[SevenNet-0 (machine-learned potential)] ScHf2Zn9 (space group C2/m): bulk modulus = 96 GPa